Formula  Space group  Functional  Result
C5H4CaN2O5  P21/c  r2SCAN+rVV10  single-crystal elastic constant C46 9.1 GPa
Sc2Ir  Fd-3m  r2SCAN  E_form -0.80 eV/atom
La2Rh4Ge3Bi  P-4m2  r2SCAN  avg. Bader charge (La) 1.60 e; avg. Bader charge (Rh) -0.80 e; avg. Bader charge (Ge) -0.04 e; avg. Bader charge (Bi) 0.13 e
CsK2TiF6  P21/c  r2SCAN+U  shortest Ti–F bond length 1.96 Å; shortest K–F bond length 2.61 Å; shortest Cs–F bond length 2.81 Å
RaBiBS4  C2/m  r2SCAN+rVV10  hole effective mass along the b axis 0.62 m_0; hole mass 5° off [10−1] 1.3 m_0; effective mass of holes at 29° to the ab-plane normal 8.5 m_0
MgCu3Si2  Immm  r2SCAN  real relative permittivity (n² − k²) at 633 nm -3.5; ε″(633 nm) 8.4
CaAu11Ga  C2/m  r2SCAN  g(EF) 0.26 per eV per atom
C3H6N7NaO2  C2/c  r2SCAN+rVV10  conduction-band effective mass 11.00 m_0